[r2SCAN] Ca8Pd2In in C2/m, No. 12: unscreened plasma energy of free electrons = 2.54 eV, least unscreened plasma energy over polarisations = 2.38 eV, lowest plasmon = 9.33 eV, plasmonic quality −ε1/ε2 at 633 nm = 0.93, sunlight absorbed by an opaque piece = 37 %, daylight through a 10 nm film = 47 %
[r2SCAN+rVV10] La4PSe3 in I4/mmm, No. 139: unscreened plasma energy of free electrons = 4.66 eV, least unscreened plasma energy over polarisations = 4.10 eV, lowest plasmon = 1.81 eV, width of clear window above plasmon = 0.00 eV, sunlight absorbed by an opaque piece = 51 %, daylight through a 10 nm film = 74 %
[r2SCAN] MnCoRhSb in F-43m, No. 216: unscreened plasma energy of free electrons = 5.03 eV, lowest plasmon = 1.23 eV, width of clear window above plasmon = 0.00 eV, sunlight absorbed by an opaque piece = 51 %, daylight through a 10 nm film = 21 %, mean interband ε2 from 800 to 2500 nm = 4.8
[r2SCAN] Ti4Ru3Al in Pmmm, No. 47: unscreened plasma energy of free electrons = 2.93 eV, least unscreened plasma energy over polarisations = 2.33 eV, lowest plasmon = 14.34 eV, sunlight absorbed by an opaque piece = 42 %, daylight through a 10 nm film = 14 %, width of hyperbolic range = 0.00 eV
[r2SCAN] Ni5GaS in P4/mmm, No. 123: unscreened plasma energy of free electrons = 2.88 eV, least unscreened plasma energy over polarisations = 2.81 eV, lowest plasmon = 20.51 eV, plasmonic quality −ε1/ε2 at 633 nm = 0.34, sunlight absorbed by an opaque piece = 37 %, daylight through a 10 nm film = 24 %
[r2SCAN] SrMg3Zn2 in P6/mmm, No. 191: unscreened plasma energy of free electrons = 4.66 eV, least unscreened plasma energy over polarisations = 4.32 eV, lowest plasmon = 10.78 eV, plasmonic quality −ε1/ε2 at 633 nm = 1.6, sunlight absorbed by an opaque piece = 23 %, daylight through a 10 nm film = 33 %
[r2SCAN] LaCH in C2/m, No. 12: unscreened plasma energy of free electrons = 3.04 eV, least unscreened plasma energy over polarisations = 2.06 eV, lowest plasmon = 2.68 eV, width of clear window above plasmon = 0.11 eV, plasmonic quality −ε1/ε2 at 633 nm = 0.42, sunlight absorbed by an opaque piece = 53 %
[r2SCAN] Ti4In3 in P6/mmm, No. 191: unscreened plasma energy of free electrons = 3.38 eV, least unscreened plasma energy over polarisations = 2.72 eV, lowest plasmon = 14.50 eV, sunlight absorbed by an opaque piece = 43 %, daylight through a 10 nm film = 25 %, width of hyperbolic range = 0.00 eV